First-principles data

Within r²SCAN+rVV10, calcium dichloride in P4_2/mnm is found to have an electron band mass of 0.95 m_e.
Within r²SCAN+U, nickel tantalate in Pbcn is found to have a depth of the opposite-spin VBM below the overall VBM of 0.30 eV and a width of the fully spin-polarized energy window above the CBM of 0.44 eV.
Within r²SCAN, HfBaGe2O7 in C2 is found to have a C46 of 18.7 GPa.
Np3CeO8 in Cmmm was studied in r²SCAN+U, where its on-site magnetic moment m_Ce equals 0.08 μB.